{"compound": "O28 Pa1 S4 Tc1 Te6", "space_group": "#1", "method": "r2SCAN+rVV10", "remark": "the magnetic order is undecided", "net magnetization [μ_B/atom]": 0.10}
{"compound": "Al1 Cu1 Nb2 Zn2", "space_group": "#12", "method": "r2SCAN", "calculated band gap Eg [eV]": 0.00}
{"compound": "In1 Na1 Se1", "space_group": "#63", "method": "r2SCAN", "volumetric mass density [g/cm3]": 4.38, "decomposition energy (negative if stable) [meV per atom]": 24, "cohesive energy [eV/atom]": 2.88, "DOS at the Fermi level [per eV per atom]": 0.01}
{"compound": "Cd5SeS4", "space_group": "R3m", "system": "(11-20) surface", "method": "r2SCAN+rVV10", "ionisation energy [eV]": 6.15}